Calculated properties

formula & space group & method & theoretical band gap [eV] \\
\hline
triclinic Sn$_{5}$O$_{2}$(PO$_{4}$)$_{2}$ & P$\bar{1}$, triclinic & DFT-HSE06 & 3.54 \\